DFT results

Compound & Space group & Case & Theory & Result \\
\hline
AgCuBi & No. 139 & [100] axis strained uniaxially by +2.4% & SCAN+rVV10 & N(E) within ~0.2 eV of E$_F$ 0.428 states/eV per atom; energy difference ΔE with respect to the unstrained lattice 2.431 meV per atom; uniaxial normal stress (compression negative) 1.649 GPa \\
Ni$_2$CuIn$_2$ & No. 164 & (0001) plane strained biaxially by +3% & optB88-vdW & N(E) within ~0.2 eV of E$_F$ 0.560 states/eV per atom \\
GaAl$_4$NAs$_4$ & No. 44 & - & PBEsol & N(E) within ~0.2 eV of E$_F$ 0.022 states/eV per atom \\
Ba$_6$MgPbO$_2$ & No. 225 & (001)-plane biaxial strain: +2%, cell clamped out of plane & LDA & N(E) within ~0.2 eV of E$_F$ 0.959 states/eV per atom; energy difference ΔE with respect to the unstrained lattice 6.700 meV per atom; direction-averaged in-plane stress σ$_{ip}$ (positive for tension) 1.607 GPa \\
NbSn$_2$S$_2$Se$_4$ & No. 156 & (0001) plane strained biaxially by -2.4% & MS2 & N(E) within ~0.2 eV of E$_F$ 0.504 states/eV per atom \\
Pt$_2$In & No. 194 & (0001) plane strained biaxially by -1% & WC & N(E) within ~0.2 eV of E$_F$ 0.287 states/eV per atom; energy difference ΔE with respect to the unstrained lattice 4.607 meV per atom; direction-averaged in-plane stress σ$_{ip}$ (positive for tension) -4.426 GPa \\
Sn$_2$TiSe$_5$Te & No. 156 & - & rev-vdW-DF2 & N(E) within ~0.2 eV of E$_F$ 0.335 states/eV per atom \\
Cu$_2$CdPbSeS$_3$ & No. 1 & - & r2SCAN & N(E) within ~0.2 eV of E$_F$ 0.292 states/eV per atom \\
Mg3GaSn4 & Pmmm & - & BEEF-vdW & N(E) within ~0.2 eV of E$_F$ 0.466 states/eV per atom \\
Au5Al3 & P4/mmm & - & PBEsol+D3 & N(E) within ~0.2 eV of E$_F$ 0.230 states/eV per atom \\
In$_4$NAs$_3$ & No. 156 & - & TM & N(E) within ~0.2 eV of E$_F$ 0.092 states/eV per atom \\
Cu$_3$AsS$_4$ & No. 215 & - & AM05 & N(E) within ~0.2 eV of E$_F$ 0.290 states/eV per atom \\
PtTa$_2$Te$_6$ & No. 12 & under 0.5 GPa pressure & OFR2 & N(E) within ~0.2 eV of E$_F$ 0.451 states/eV per atom \\
K$_2$ZrTaS$_6$ & No. 225 & - & LDA & N(E) within ~0.2 eV of E$_F$ 0.378 states/eV per atom \\
W$_5$Co & No. 65 & [100] axis strained uniaxially by -0.75% & BEEF-vdW & N(E) within ~0.2 eV of E$_F$ 0.813 states/eV per atom; spin polarisation in the vicinity of the Fermi level -29.43 %; maximum local spin moment 1.328 μ_B \\
ReRu$_4$Co$_3$ & No. 35 & under 1.5 GPa pressure & TASK & N(E) within ~0.2 eV of E$_F$ 0.868 states/eV per atom; spin polarisation in the vicinity of the Fermi level -6.30 %; maximum local spin moment 1.706 μ_B \\
CrB-type manganese monoboride & - & (010)-plane biaxial strain: +1.6%, cell clamped out of plane & vdW-DF2 & N(E) within ~0.2 eV of E$_F$ 0.696 states/eV per atom; average electron speed at the Fermi level 2.418 10⁵ m/s; spin polarisation in the vicinity of the Fermi level 20.76 %; maximum local spin moment 1.661 μ_B \\
AlGa3AsSb3 & P3m1 & +2% biaxial strain in the (0001) plane & AM05 & N(E) within ~0.2 eV of E$_F$ 0.044 states/eV per atom \\
Hf2Ru2SiGe3 & Amm2 & on the lattice of Hf2Ni2SiGe3 & HSE12s+SOC & N(E) within ~0.2 eV of E$_F$ 0.421 states/eV per atom \\
Ti$_2$CuAl & No. 47 & under 16 GPa pressure & r2SCAN & N(E) within ~0.2 eV of E$_F$ 0.711 states/eV per atom \\
Pt$_2$Ni$_2$AgRu$_3$ & No. 107 & - & AM05 & N(E) within ~0.2 eV of E$_F$ 1.589 states/eV per atom \\
TiPtAl$_2$ & No. 123 & - & r2SCAN & N(E) within ~0.2 eV of E$_F$ 0.337 states/eV per atom; average electron speed at the Fermi level 4.417 10⁵ m/s \\
AgIn$_4$ & No. 166 & - & r2SCAN+D3(BJ) & N(E) within ~0.2 eV of E$_F$ 0.426 states/eV per atom \\
VMo$_4$Sn & No. 65 & under 3 GPa pressure & r2SCAN & N(E) within ~0.2 eV of E$_F$ 0.912 states/eV per atom \\